Simulation summary

| Formula | Symmetry | Case | Functional | Remark | Result |
|---|---|---|---|---|---|
| nickel ditelluride (NiTe2) | Pnnm | - | optB88-vdW | - | density of states within about 0.2 eV of the Fermi level 0.616 states/eV per atom |
| InGaAl2Sb4 | P-4m2 | at 3 GPa | LDA | - | calculated smallest direct gap 0.559 eV |
| MgZn3Se4 | Pm | - | HSE06 | - | calculated smallest direct gap 2.574 eV; hole mass (harmonic mean over directions) 0.364 m_e; shear modulus (Hill average) 24.47 GPa; Young's modulus (Hill average) 64.37 GPa; Poisson's ratio (Hill average) 0.315; longitudinal speed of sound in a polycrystal 4.420 km/s |
| Hf2RuZn | P4/mmm | - | PET-OMat-S (machine-learned potential) | - | energy of formation -0.47 eV per atom |
| TiPtIn | P63/mmc | - | HSE06 | - | bulk modulus 160 GPa |
| SiGe3 | R3m | (0001) biaxial strain, ε = +1.5% | r2SCAN | - | energy relative to the unstrained cell 5.791 meV/atom; mean in-plane stress, positive in tension 2.724 GPa |
| WMo2O8 | P-3m1 | +3% biaxial strain in the (0001) plane, other dimensions held | rVV10 | without LO-TO splitting | top optical phonon 910 cm⁻¹ |
| ScInAuAl | Pmmm | - | PBEsol | - | energy of formation -0.52 eV per atom |
| MoWTi2Si2Ge6 | C2 | - | PBEsol | - | bulk modulus 158 GPa |
| Fr2ZnF5 | P4/mmm | uniaxially strained by -1% along [110] | PET-MAD-S 1.6 (machine-learned potential) | without LO-TO splitting | top optical phonon 360 cm⁻¹ |
| CaInLiS3 | C2/m | - | r2SCAN | - | calculated smallest direct gap 2.119 eV |
| SrTaPt | P4/nmm | - | r2SCAN | - | resistivity at 300 K 42.6 μΩ cm |
| rutile hafnium dioxide | - | (001) biaxial strain, ε = -1% | TM | - | energy relative to the unstrained cell 3.211 meV/atom; mean in-plane stress, positive in tension -3.869 GPa |
| Hf3ZrPd8 | Immm | - | r2SCAN | - | volume 16.9 Å³ per atom |
| Ca6AgAuAl4 | I4/mmm | in the Ca6AgAuIn4 lattice | PET-OMat-S (machine-learned potential) | doubtful: it relaxed to a cell whose proportions differ from the given one's by over 8% | lowest optical phonon at the zone centre (negative if imaginary) -48.56 cm⁻¹ |
| boron nitride (BN) | Fmm2 | shear strain of +1.5% between the [100] and [010] directions | vdW-DF3-opt2 | - | energy relative to the unstrained cell 0.075 meV/atom; shear stress 0.179 GPa |
| Ga2Al3N3P2 | R3m | - | optPBE-vdW | - | volume 14.7 Å³ per atom |
| AlB2N3 | P63mc | -0.5% biaxial strain in the (0001) plane | HSE06 | - | calculated smallest direct gap 6.578 eV |
| GaGePb | R-3m | - | r2SCAN | - | density 6.905 g/cm³; mean distance to the nearest neighbour 2.560 Å; lattice constant a 4.108 Å; lattice constant c 34.51 Å; mean distance from the Pb site to its 4 nearest neighbours 2.748 Å |
| Zr5TiN6 | P-3m1 | - | r²SCAN+rVV10 | - | energy of formation -2.00 eV per atom |
| KBeAs | P-6m2 | on the lattice of KBeP | HSEsol | - | calculated band gap 1.44 eV |
| W2AlC | P63/mmc | - | r2SCAN | - | lowest optical phonon at the zone centre (negative if imaginary) 55.50 cm⁻¹ |
| TiCu2 | P6/mmm | - | PBEsol | without LO-TO splitting | top optical phonon 249 cm⁻¹ |
| Mn3FeNi2Ge2 | Fmmm | - | PBEsol | - | bulk modulus 180 GPa |